| formula | symmetry | system | theory | remark | result |
|---|---|---|---|---|---|
| 4H-carborundum | P63mc, no. 186 | N_i defect, μ_tot(q = 0) = 1 μB, μ_tot(q = -1) = 0 μB, q = 0 in a metastable atomic configuration | r2SCAN + one-dimensional multiphonon theory with HSE06 coupling | such values missed their lab check badly, and real capture can be far faster | σn(T = 300 K) for direct multiphonon capture of an electron at a defect of charge 0 1.1e-14 cm² |
| InGaZnO4 | P2/m | Zn on Ga's site, with its cations ordered, net spin 1 μB at charge 0 and 0 μB at charge -1 | r2SCAN + one-dimensional multiphonon theory with HSE06 coupling | other routes probably dominate; such values missed their lab check badly, and real capture can be far faster | σn(T = 300 K) for direct multiphonon capture of an electron at a defect of charge 0 2.9e-22 cm² |
| diamond cubic elemental silicon | - | Al_Si-Va_Si, N↑ − N↓ equivalent to 2 μB at q = -1 and 1 μB at q = -2 | HSE06 + one-dimensional multiphonon theory | the spin is unsure; it has rearranged away from the named sites; from an extrapolated curve; such values missed their lab check badly, and real capture can be far faster | σn(T = 300 K) for direct multiphonon capture of an electron at a defect of charge -1 2.2e-17 cm²; σn(T = 150 K) for direct multiphonon capture of an electron at a defect of charge -1 5.5e-18 cm²; σn(T = 450 K) for direct multiphonon capture of an electron at a defect of charge -1 3.6e-17 cm²; electron capture coefficient Cn at 300 K by direct multiphonon capture, initial charge state -1 4.5e-10 cm³/s; local Arrhenius activation energy of the electron-capture cross-section σn at about 300 K, trap charge -1 before capture 0.04 eV |
| monoclinic hafnium(IV) oxide | - | H_i-N_i, μ_tot(q = +1) = 1 μB, μ_tot(q = 0) = 0 μB, q = 0 in a metastable atomic configuration | DD-r2SCAN + one-dimensional multiphonon theory with HSE06 coupling | one charge is never the lowest (negative U); the host also self-traps holes; from an extrapolated curve; near or past the s-wave limit, so it only shows fast capture; depends on where the coupling is taken; such values missed their lab check badly, and real capture can be far faster | direct non-radiative multiphonon capture cross-section for holes at 300 K, defect initially in charge state 0 2.5e-17 cm² |